DFT results

Within linear response in r2SCAN, Cu4YSi3 (P4/mmm, #123) is found to have an electron-phonon coupling λ in r2SCAN, with any correction for spin-orbit coupling of 0.29.

Al2ScGe (I4/mmm, #139) was studied in linear response in r2SCAN, where its electron-phonon coupling λ in r2SCAN, with any correction for spin-orbit coupling equals 0.30.

Y8C3OS4 (R-3m, #166) was studied in linear response in r2SCAN, where its electron-phonon coupling λ in r2SCAN, with any correction for spin-orbit coupling equals 0.29.

GaTi2Ge3 (Amm2, #38) was studied in linear response in r2SCAN, where its electron-phonon coupling λ in r2SCAN, with any correction for spin-orbit coupling equals 0.22.

Within linear response in r2SCAN, Nb2Ba3O7 (I4/mmm, #139) is found to have an electron-phonon coupling λ in r2SCAN, with any correction for spin-orbit coupling of 0.20.

Within linear response in r2SCAN, ZnPd2 (Pnma, #62) is found to have an electron-phonon coupling λ in r2SCAN, with any correction for spin-orbit coupling of 0.12.

Within linear response in r2SCAN, ZrPd2Cu (Pmmn) (spin-orbit: if heavy) is found to have an electron-phonon coupling λ in r2SCAN, with any correction for spin-orbit coupling of 0.22.

Within linear response in r2SCAN, Ca3Cu4Zn4 (Immm) (spin-orbit: if heavy) is found to have an electron-phonon coupling λ in r2SCAN, with any correction for spin-orbit coupling of 0.35.

Ni2Si (I4/mmm) was studied in linear response in r2SCAN, where its electron-phonon coupling λ in r2SCAN, with any correction for spin-orbit coupling equals 0.20.

Sc4BS3 (R-3m) (spin-orbit: if heavy) was studied in linear response in r2SCAN, where its electron-phonon coupling λ in r2SCAN, with any correction for spin-orbit coupling equals 0.92.

Within linear response in r2SCAN, Sc4AsS3 (I4/mmm) is found to have an electron-phonon coupling λ in r2SCAN, with any correction for spin-orbit coupling of 0.51.